Simulation summary

Q: What does r²SCAN give for tetragonal Nd2Rh2In (space group P4/mbm)?
A: The shear modulus of elasticity is 29.6 GPa, the tensile modulus is 80.4 GPa, the Poisson's ratio σ is 0.36, the mass per unit volume is 8.96 g/cm3, the incompressibility K is 94.2 GPa and the universal anisotropy index (5G_V/GR + KV/KR − 6) is 0.48.